PET-OMat-S (machine-learned potential) gives C3Hf4TaV (P3m1, #156) a shear modulus (Hill average) of 69.77 GPa, a Young's modulus (Hill average) of 182.4 GPa, an elastic constant C11 of 326.8 GPa, an elastic constant C12 of 78.00 GPa, an elastic constant C13 of 74.51 GPa and an elastic constant C33 of 310.1 GPa. MACE-MPA-0 (machine-learned potential) predicts that Cl2Fe2OS2Sr2 (I4/mmm, #139) (-2% uniaxial strain along [001]) has a lowest optical phonon at the zone centre (negative if imaginary) of -76.51 cm⁻¹.